Computed values

* bare TiN(100) slab, MoCl5 adsorbed on a full inhibitor layer of pivalic acid (bound by tBuCOOH → C5H9O2* + ½ H2; 3.9 per nm²), less one molecule per cell,, in-plane cell area 1.78 nm²: optB88-vdW//r2SCAN+rVV10 (remark: not checked against measurements; the adsorbed precursor is ionized, so this holds only at about one per cell) molecular adsorption energy (negative if bound) -1.54 eV
* zinc-blende Si0.5Ge0.5, Pd_Si, alloy with ordered site occupancy, spin-only moment 0 μ_B at charge state 0, 1 μ_B at charge state -1: DD-r2SCAN (remark: the same atoms are lower as another defect; the spin is unsure; such values missed their lab check) vertical emission energy if radiative (electron capture at charge 0) 0.27 eV, vertical photoionization energy (electron release from charge -1) 0.56 eV, vertical emission energy if radiative (hole capture at charge -1) 0.54 eV, vertical photoionization energy (hole release from charge 0) 0.82 eV
* the transition state of the gas-phase reaction HN(CH3)2 + Si(NH2)4 → NH3 + Si(NH2)3(N(CH3)2), singlet path; second reactant: a molecular model of an amino group; surface modeled: silicon nitride: ωB97X-D3(BJ) Si-N distance (forming bond) 1.90 Å, Si-N Mayer bond order (forming bond) 0.75
* an isolated pair of neutral Kr and Ru atoms, lowest electronic state found, head-on collision, by centre-of-mass energy: scalar-relativistic PBE0 (remark: not checked against measurements) distance of closest approach (at 1 eV) 2.322 Å, distance of closest approach (at 3 eV) 1.976 Å, distance of closest approach (at 10 eV) 1.688 Å, distance of closest approach (at 30 eV) 1.423 Å, distance of closest approach (at 100 eV) 1.142 Å, distance of closest approach (at 300 eV) 0.901 Å